Calculations on Li3In(BO3)2 (P21/c) with DFT (r2SCAN) yield an energy above the ground-state hull of 5 meV atom⁻¹, a cohesion energy of 5.41 eV per atom and a ρ_calc of 3.60 g/cc.